1. HfZrTiSnO8 (C222), (2,2) superlattice: SevenNet-l3i5+D3(BJ) (machine-learned potential) Voigt–Reuss–Hill shear modulus 41.09 GPa, Young's modulus E in the Hill approximation 114.3 GPa, Voigt-Reuss-Hill Poisson ratio ν_VRH 0.391, polycrystalline longitudinal elastic wave velocity vl 6.316 km/s, transverse sound velocity vt of the polycrystalline aggregate 2.671 km/s, θD^el 377.1 K
2. CaH2 (Fm-3m): PET-OMat-S+D3(BJ) (machine-learned potential) Voigt–Reuss–Hill shear modulus 38.17 GPa, Young's modulus E in the Hill approximation 91.77 GPa, elastic tensor component C11 105.7 GPa, elastic tensor component C12 24.13 GPa, elastic tensor component C44 36.54 GPa, Voigt-Reuss-Hill Poisson ratio ν_VRH 0.202
3. LaScTa2O8 (Cm): SevenNet-l3i5 (machine-learned potential) Voigt–Reuss–Hill shear modulus 40.45 GPa, Young's modulus E in the Hill approximation 104.6 GPa, Voigt-Reuss-Hill Poisson ratio ν_VRH 0.293, polycrystalline longitudinal elastic wave velocity vl 4.538 km/s, transverse sound velocity vt of the polycrystalline aggregate 2.457 km/s, θD^el 339.4 K
4. Mg6SSe5 (Cm): PET-OMat-S (machine-learned potential) Voigt–Reuss–Hill shear modulus 15.37 GPa, Young's modulus E in the Hill approximation 41.47 GPa, highest Γ-point phonon frequency of the simulation cell 306.8 cm-1, Voigt-Reuss-Hill Poisson ratio ν_VRH 0.349, polycrystalline longitudinal elastic wave velocity vl 4.691 km/s, transverse sound velocity vt of the polycrystalline aggregate 2.258 km/s
5. Ta2Nb2CN2 (I-4m2), (1,1) superlattice: PET-OMat-S (machine-learned potential) Voigt–Reuss–Hill shear modulus 175.9 GPa, Young's modulus E in the Hill approximation 438.4 GPa, elastic tensor component C11 614.0 GPa, elastic tensor component C12 95.80 GPa, elastic tensor component C13 147.6 GPa, elastic tensor component C33 582.7 GPa
6. Pb2HfTiN4 (Pmc21), 2 + 2 superlattice: PET-OMat-S (machine-learned potential) Voigt–Reuss–Hill shear modulus 33.21 GPa, Young's modulus E in the Hill approximation 87.01 GPa, Voigt-Reuss-Hill Poisson ratio ν_VRH 0.310, polycrystalline longitudinal elastic wave velocity vl 3.799 km/s, transverse sound velocity vt of the polycrystalline aggregate 1.993 km/s, θD^el 256.6 K
7. NiAgCu2Al2 (P4mm), 1 + 1 superlattice: MACE-MPA-0 (machine-learned potential) Voigt–Reuss–Hill shear modulus 33.65 GPa, Young's modulus E in the Hill approximation 92.00 GPa, Voigt-Reuss-Hill Poisson ratio ν_VRH 0.367
8. CoNiCu2Al4 (P4/mmm), (1,1) superlattice: PET-OMat-S (machine-learned potential) Voigt–Reuss–Hill shear modulus 59.44 GPa, Young's modulus E in the Hill approximation 155.9 GPa, elastic tensor component C11 175.7 GPa, elastic tensor component C12 121.5 GPa, elastic tensor component C13 121.0 GPa, elastic tensor component C33 161.6 GPa
9. Sc2ZrAs2SeS (Pmmm), (1,1) superlattice: MACE-MPA-0 (machine-learned potential) Voigt–Reuss–Hill shear modulus 46.85 GPa, Young's modulus E in the Hill approximation 117.1 GPa, highest Γ-point phonon frequency of the simulation cell 264.2 cm-1, Voigt-Reuss-Hill Poisson ratio ν_VRH 0.249, polycrystalline longitudinal elastic wave velocity vl 5.430 km/s, transverse sound velocity vt of the polycrystalline aggregate 3.138 km/s
10. Th2SiGeTe2 (P4/mmm), (1,1) superlattice: SevenNet-0 (machine-learned potential) Voigt–Reuss–Hill shear modulus 28.95 GPa, Young's modulus E in the Hill approximation 76.68 GPa, Voigt-Reuss-Hill Poisson ratio ν_VRH 0.324, polycrystalline longitudinal elastic wave velocity vl 3.647 km/s, transverse sound velocity vt of the polycrystalline aggregate 1.859 km/s, θD^el 206.5 K
11. NiAuMgZn (P4/mmm), (1,1) superlattice: MACE-MPA-0 (machine-learned potential) Voigt–Reuss–Hill shear modulus 33.41 GPa, Young's modulus E in the Hill approximation 88.85 GPa, elastic tensor component C11 137.7 GPa, elastic tensor component C12 32.96 GPa, elastic tensor component C13 85.94 GPa, elastic tensor component C33 113.7 GPa
12. TiTaMo2 (C2/m): MACE-MPA-0 (machine-learned potential) Voigt–Reuss–Hill shear modulus 68.14 GPa, Young's modulus E in the Hill approximation 184.8 GPa, highest Γ-point phonon frequency of the simulation cell 229.6 cm-1
13. In2Ga4AsPSb4 (P3m1), (1,1) superlattice: PET-MAD-S 1.6 (machine-learned potential) Voigt–Reuss–Hill shear modulus 29.81 GPa, Young's modulus E in the Hill approximation 75.16 GPa, elastic tensor component C11 97.67 GPa, elastic tensor component C12 33.16 GPa, elastic tensor component C13 25.77 GPa, elastic tensor component C33 106.8 GPa
14. HfTiBC (Pc), (2,2) superlattice: PET-MAD-S 1.6 (machine-learned potential) (remark: doubtful: it relaxed to a cell whose proportions differ from the given one's by over 8%) Voigt–Reuss–Hill shear modulus 150.0 GPa, Young's modulus E in the Hill approximation 359.4 GPa
15. RbKCl2 (P4/mmm), (2,2) superlattice: RPBE Voigt–Reuss–Hill shear modulus 5.90 GPa, Young's modulus E in the Hill approximation 15.68 GPa, Voigt-Reuss-Hill Poisson ratio ν_VRH 0.329, polycrystalline longitudinal elastic wave velocity vl 3.059 km/s, transverse sound velocity vt of the polycrystalline aggregate 1.546 km/s, θD^el 161.1 K; vs lab value: K0.5Rb0.5Cl (alloy, rock salt, Fm-3m): shear modulus 8.34 GPa (300 K, Hill average from single-crystal constants, resonance), Poisson's ratio 0.288 (300 K, Hill average from single-crystal constants, resonance), longitudinal speed of sound 3.393 km/s (300 K, Hill average from single-crystal constants, resonance), transverse speed of sound 1.851 km/s (300 K, Hill average from single-crystal constants, resonance), Debye temperature 191 K (300 K, from elastic constants, Hill average from single-crystal constants, resonance)
16. Zr2SSe3 (P3m1): PBE+D3(BJ) Voigt–Reuss–Hill shear modulus 26.97 GPa, Young's modulus E in the Hill approximation 65.31 GPa, elastic tensor component C11 119.6 GPa, elastic tensor component C12 24.45 GPa, elastic tensor component C13 9.72 GPa, elastic tensor component C33 48.51 GPa
17. Ba2TiRuO6 (P4/mmm): SevenNet-0 (machine-learned potential) Voigt–Reuss–Hill shear modulus 74.94 GPa, Young's modulus E in the Hill approximation 192.7 GPa, elastic tensor component C11 225.1 GPa, elastic tensor component C12 106.8 GPa, elastic tensor component C13 110.5 GPa, elastic tensor component C33 244.8 GPa
18. In2Al2SbAs2P (Pmm2), (1,1) superlattice: SevenNet-0 (machine-learned potential) Voigt–Reuss–Hill shear modulus 21.72 GPa, Young's modulus E in the Hill approximation 57.57 GPa
19. ScAlIn2N4 (P2/c), (2,2) superlattice: DFT (PBE) Voigt–Reuss–Hill shear modulus 107.7 GPa, Young's modulus E in the Hill approximation 270.8 GPa, reciprocal of the direction-averaged inverse hole effective mass 0.479 m_e
20. KNaAu2 (P4/mmm): MACE-MPA-0 (machine-learned potential) Voigt–Reuss–Hill shear modulus 9.76 GPa, Young's modulus E in the Hill approximation 25.14 GPa, elastic tensor component C11 22.15 GPa, elastic tensor component C12 16.83 GPa, elastic tensor component C13 15.15 GPa, elastic tensor component C33 46.58 GPa
21. Sc2V2AlGaAs2 (P21), 2 + 2 superlattice: PET-OMAD-S (machine-learned potential) Voigt–Reuss–Hill shear modulus 51.53 GPa, Young's modulus E in the Hill approximation 134.3 GPa
22. Ti4Ta2AlCrC4 (P-6m2), (1,1) superlattice: PET-OMat-S (machine-learned potential) Voigt–Reuss–Hill shear modulus 114.2 GPa, Young's modulus E in the Hill approximation 287.9 GPa, highest Γ-point phonon frequency of the simulation cell 672.1 cm-1
23. Li2SrTaNbO7 (P4/mmm), (2,2) superlattice: MACE-MPA-0+D3(BJ) (machine-learned potential) Voigt–Reuss–Hill shear modulus 73.04 GPa, Young's modulus E in the Hill approximation 181.8 GPa, Voigt-Reuss-Hill Poisson ratio ν_VRH 0.244, polycrystalline longitudinal elastic wave velocity vl 6.212 km/s, transverse sound velocity vt of the polycrystalline aggregate 3.612 km/s, θD^el 520.5 K
24. HgAlGaS4 (P2), (2,2) superlattice: MACE-MPA-0 (machine-learned potential) Voigt–Reuss–Hill shear modulus 21.23 GPa, Young's modulus E in the Hill approximation 54.22 GPa